Calculated properties

Calculations on polar orthorhombic (Pca21) Hf0.5Zr0.5O2 with Sc on 6.25% of the cation sites, compensating vacancies on 1.56% of the O sites and uncompensated vacancies on 1.56% of the O sites (stress-free, one quasi-random Hf15Zr15Sc2O62 cell, lowest unconstrained path found for polarization reversal in 32 formula units) with r2SCAN+rVV10 yield a volume per cation at the transition state of 33.38 Å3 and a calculated energy band gap (at the transition state) of 1.53 eV.
With ωB97X-D3(BJ), we obtain for gaseous NiClBr (name: bromochloronickel) a Hirshfeld partial charge on nickel of 0.38 e, a Hirshfeld partial charge on chlorine of -0.21 e, a Hirshfeld partial charge on bromine of -0.17 e, a Hirshfeld spin on Ni of 1.64, a Hirshfeld spin on Cl of 0.18 and a Hirshfeld spin on Br of 0.19.
Calculations on Ba-doped tetragonal (P42/nmc) ZrO₂ with Ba on 6.25% of cation sites and compensating vacancies on 3.12% of O sites (σ = 0, single SQS configuration, Zr₃₀Ba₂O₆₂) with HSE06 on r2SCAN+rVV10 geometries (remark: the same calculation in r2SCAN+rVV10 missed its lab check; the tetragonal cell is distorted, and is tetragonal only on average) yield an energy above the polar orthorhombic phase (Pca2_1) of -12.2 meV per formula unit.
With r²SCAN, we obtain for the C_O substitution in the W(110)/amorphous SiO₂/W(110) sandwich containing 1.8 extra O per nm² (interface 1, 1.2 Å from the electrode's outermost plane, site bonded to 1 Si and 2 W, 8.8×10¹³ /cm²) (remark: one site in one model; only its sign was checked against measurements) a change in electron barrier height, ΔΦ_B,n (positive = higher EWF) of 0.06 eV.